DFT results

| Compound | Symmetry | Method | Theoretical E_gap [eV] |
|---|---|---|---|
| TiPdAs | P-62m, #189 | r2SCAN+rVV10 | 0.00 |